PET-OMat-S (machine-learned potential) predicts that cubic Sr₄TeSe₃ (Pm3̄m, cubic) has a volume of 33.1 Å³ per atom.

PET-MAD-S 1.6 (machine-learned potential) gives orthorhombic TaV (Cmmm, orthorhombic) (superlattice with a 1 + 1 repeat) a volume of 16.0 Å³ per atom.